When a vacancy on a Se site near the interface of amorphous Al2O3 on monolayer WSe2 (in monolayer WSe2, 1.6 Å from interface 1, coordinated by 3 W) is calculated with HSE06+D3(BJ) (remark: one site in one model; one charge is only metastable; includes a wider rearrangement of the stack; this method missed its lab check), the optical charge transition level from -1 to -2 with respect to the VBM of single-layer WSe2, positive upward is 2.12 eV, the reorganisation energy released in charge state -2 after vertical charge transition from -1 is 0.25 eV, the optical charge transition level from -2 to -1 with respect to the VBM of single-layer WSe2, positive upward is 1.63 eV, the reorganisation energy released in charge state -1 after vertical charge transition from -2 is 0.23 eV and the ΔQ = (Σ m_i ΔR_i²)^½ between charge states -1 and -2 is 2.7 amu^½ Å.